At the r²SCAN level, decohesion at a (100) layer of platinum atoms substituting for molybdenum in Mo (Im-3m) (Pt areal density 2.52 nm⁻², i.e. 1 per 4 in-plane primitive cells, uncharged cell, interlayer spacing 1.58 Å at the cut) (remark: not checked against measurements; r2SCAN probably overstates the clean faces' magnetism) shows a rigid ΔW_sep per Pt atom (doped minus pure crystal) of -2.23 eV, an ideal cleavage strength (rigid separation) of 37.8 GPa and a relative change in maximum cleavage stress compared with the pristine crystal of -11.9 %.